Calculated properties

formula; space group; case; functional; conduction-band effective mass [m_0]
SiGe₅N₈; Pm, #6; +0.75% biaxial strain in the (010) plane; BLYP; 0.30